Calculations on the gas-phase dissociative ionization e⁻ + AlMe(O2CH) → AlMe⁺ + O2CH + 2 e⁻ with ωB97M-V//ωB97X-D3(BJ) (remark: not checked against measurements) yield a thermodynamic threshold energy at 0 K of 11.83 eV.
With B2GP-PLYP-D3(BJ)//ωB97X-D3(BJ), we obtain for the gas-phase dissociative ionization e⁻ + CHCl → CH + Cl⁺ + 2 e⁻ (remark: this method's mean absolute error is over its lab check's limit; a ground state's spin is unsure) a thermodynamic threshold energy at 0 K of 16.81 eV.
With B2GP-PLYP-D3(BJ)//ωB97X-D3(BJ), we obtain for the gas-phase dissociative electron attachment e⁻ + SiMe2F(NHSiMe3) → SiMeF(NHSiMe3)⁻ + CH3 (remark: not checked against measurements) a thermodynamic threshold energy at 0 K of 2.73 eV.
With r2SCAN-D4//ωB97X-D3(BJ), we obtain for the gas-phase dissociative ionization e⁻ + Me2NNH2 → CH3N(CH2)NH2 + H⁺ + 2 e⁻ (parent molecule: 1,1-dimethylhydrazine) a thermodynamic threshold energy at 0 K of 17.34 eV.
With PBE0-D3(BJ)//ωB97X-D3(BJ), we obtain for the gas-phase dissociative ionization e⁻ + Ga(NMe2) → Ga + NMe2⁺ + 2 e⁻ (remark: not checked against measurements; a ground state's spin is unsure; the ion is taken intact, though it has a lower isomer) a thermodynamic threshold energy at 0 K of 11.69 eV.
With CCSD(T)//ωB97X-D3(BJ), we obtain for TiHCl⁻ formation by electron attachment to gas-phase TiH$_2$Cl with loss of a neutral hydrogen atom (remark: not checked against measurements; a ground state's spin is unsure) a thermodynamic threshold energy at 0 K of 1.76 eV.
With r2SCAN-D4//ωB97X-D3(BJ), we obtain for C$_2$H$_5$⁻ formation by electron attachment to gas-phase C$_2$H$_5$I with loss of a neutral iodine atom (parent molecule: iodoethane) (remark: not checked against measurements) a thermodynamic threshold energy at 0 K of 2.62 eV.
With B2GP-PLYP-D3(BJ)//ωB97X-D3(BJ), we obtain for the gas-phase dissociative ionization e⁻ + HfEt(NMe2)2 → Hf(NMe2)2 + C2H5⁺ + 2 e⁻ (remark: not checked against measurements) a thermodynamic threshold energy at 0 K of 10.77 eV.
Calculations on F⁻ formation from gaseous HfF$_3$ by electron-induced ion-pair dissociation, leaving HfF$_2$⁺ with B2GP-PLYP-D3(BJ)//ωB97X-D3(BJ) (remark: not checked against measurements) yield a thermodynamic threshold energy at 0 K of 11.02 eV.
Calculations on O⁻ formation from gaseous RuOF by electron-induced ion-pair dissociation, leaving RuF⁺ with PBE0-D3(BJ)//ωB97X-D3(BJ) (remark: not checked against measurements; a ground state's spin is unsure) yield a thermodynamic threshold energy at 0 K of 11.73 eV.
Calculations on dissociative electron attachment to gas-phase AlCl₂(NCO) forming NCO⁻ and AlCl₂ with B2GP-PLYP-D3(BJ)//ωB97X-D3(BJ) (remark: not checked against measurements) yield a thermodynamic threshold energy at 0 K of 1.67 eV.
Calculations on the gas-phase DEA channel MoOCl(OH) + e⁻ → MoOCl + OH⁻ with ωB97M-V//ωB97X-D3(BJ) (remark: not checked against measurements) yield a thermodynamic threshold energy at 0 K of 2.86 eV.
With r2SCAN-D4//ωB97X-D3(BJ), we obtain for CH$_3$⁻ formation by electron impact on gas-phase C$_2$H$_6$ (ion-pair channel, with CH$_3$⁺ as co-product) (parent molecule: ethane) (remark: not checked against measurements) a thermodynamic threshold energy at 0 K of 13.74 eV.
With r2SCAN-D4//ωB97X-D3(BJ), we obtain for the gas-phase reaction e + ZrH$_2$F → ZrH$_2$ + F⁺ + 2e (remark: not checked against measurements) a thermodynamic threshold energy at 0 K of 24.38 eV.
With PBE0-D3(BJ)//ωB97X-D3(BJ), we obtain for the gas-phase dissociative ionization e⁻ + B(OiPr)2 → B(OiPr) + OiPr⁺ (rearranged) + 2 e⁻ (remark: not checked against measurements) a thermodynamic threshold energy at 0 K of 9.45 eV.
Calculations on the gas-phase ion-pair formation e⁻ + YCl2(OEt) → YCl(OEt)⁺ + Cl⁻ + e⁻ with ωB97M-V//ωB97X-D3(BJ) (remark: not checked against measurements) yield a thermodynamic threshold energy at 0 K of 7.66 eV.